First-principles data

orthorhombic perovskite BaTiO₃(010) on an α-NaFeO2-type KBiS₂(101̄4) substrate was studied in r2SCAN+rVV10 with HSE06 band edges (remark: this method missed its lab check), where its conduction band offset ΔEc (positive if lower in the substrate) equals 0.18 eV.
Within r2SCAN+rVV10 with HSE06 band edges, cubic PbS(100) on a rhombohedral CaPdF₆(112̄0) substrate (remark: this method missed its lab check) is found to have a conduction band offset ΔEc (positive if lower in the substrate) of -0.20 eV.
F-43m SiGe(110) on F-43m GaP(110) was studied in r2SCAN+rVV10 with HSE06 band edges (remark: not checked against measurements), where its conduction band offset ΔEc (positive if lower in the substrate) equals -0.37 eV.
α-NaFeO2-type KBiS₂(112̄0) on a hexagonal MgTe(101̄0) substrate was studied in r2SCAN+rVV10 with HSE06 band edges (remark: this method missed its lab check), where its conduction band offset ΔEc (positive if lower in the substrate) equals -1.83 eV.
Within r2SCAN+rVV10 with HSE06 band edges, cubic PbSe(100) on a cubic CdS(110) substrate (remark: this method missed its lab check) is found to have a conduction band offset ΔEc (positive if lower in the substrate) of -0.43 eV.
tetragonal MgSiAs₂(001) on a chalcopyrite MgGeAs₂(001) substrate, fit 2 was studied in r2SCAN+rVV10 (remark: not checked against measurements), where its conduction band offset ΔEc (positive if lower in the substrate) equals 0.06 eV.
Within r2SCAN+rVV10 with HSE06 band edges, Fd-3m Bi2Sn2O7(110) on Pm-3m LaAlO3(110) is found to have a conduction band offset ΔEc (positive if lower in the substrate) of -2.16 eV.
Within r2SCAN+rVV10 with HSE06 band edges, cubic PbS(100) on a 6H SiC(101̄0) substrate (remark: this method missed its lab check) is found to have a conduction band offset ΔEc (positive if lower in the substrate) of -1.34 eV.